Calculated properties

Task: estimate the PET-OMat-S (machine-learned potential) result for Bi3MnFeSb3O14 [R-3m, rhombohedral] (remark: not the ground state).
Answer: elastic stiffness coefficient c44 78.52 GPa, Poisson's ratio (Hill) 0.286, longitudinal sound speed in the polycrystalline material 5.662 km s⁻¹, polycrystalline transverse sound velocity 3.099 km s⁻¹ and Debye temperature derived from elastic moduli 433.2 K

Q: What does PET-OMat-S (machine-learned potential) give for PdNb2O6 [C2/m, monoclinic]?
A: The softest optical mode frequency at q = 0 (negative if unstable) is -201.8 cm^-1.

Task: estimate the PBEsol result for CaSc2FeS6 [R-3, rhombohedral].
Answer: atomic volume 19.8 A^3/atom

Task: estimate the SevenNet-l3i5 (machine-learned potential) result for Ti3Si [Fm-3m].
Answer: atomic volume 15.5 A^3/atom

Q: What does MACE-MPA-0 (machine-learned potential) give for Mo2Cr3Fe [R-3m] (remark: without LO-TO splitting)?
A: The highest-frequency Γ mode without LO–TO splitting is 206 cm^-1.

Q: What does r²SCAN+rVV10 give for TaPt2S2Se4 [P3m1, trigonal]?
A: The computed energy band gap is 0.00 eV.

Task: estimate the PBEsol+SOC result for ordered Sn0.25Ge0.75S [Pmmm, orthorhombic].
Answer: DOS within ~0.2 eV of E_F 0.040 states/eV per atom

Q: What does r²SCAN give for BaAg2VTeS2Se [P1, triclinic] (on the lattice of BaAg2HfTeS2Se)?
A: The magnetic moment is 0.12 μ_B/atom.